Computed values

Compound  Symmetry  Functional  Magnetic moment [μB/atom]
monoclinic AcGeN  P2<sub>1</sub>/c  r2SCAN+rVV10  0.0
cubic ScCu<sub>2</sub>Al  Fm-3m  DFT (PBE)  0.0
tetragonal GaMnAg<sub>2</sub>Te<sub>4</sub>  I-4  DFT (r2SCAN)  0.5
orthorhombic BaMnCl<sub>4</sub>  Cmc2<sub>1</sub>  r2SCAN+U+rVV10  0.0
rhombohedral Na<sub>2</sub>NiRhO<sub>6</sub>  R3  r2SCAN+U  0.0
Y6NiCl10  P-1  r2SCAN+rVV10  0.0
orthorhombic BaYFe<sub>2</sub>O<sub>5</sub>  Pmma  DFT (r2SCAN)  0.0
hexagonal BaPb<sub>2</sub>Cl<sub>6</sub>  P-6  r2SCAN+rVV10  0.0